r2SCAN+rVV10, against HSE06's band edges predicts that a C-on-N substitution in ordered Hf₀.₅Zr₀.₅NI₀.₅Br₀.₅ (Pm) has a photon energy ħω_max at the maximum of the defect emission band of 1.92 eV and a classical capture barrier of 2.82 eV.
r2SCAN, against HSE06's band edges gives a Na-on-Sr substitution in SrPbSe₂ (Fd-3m) a photon energy ħω_max at the maximum of the defect emission band of 1.86 eV and a classical capture barrier of 1.84 eV.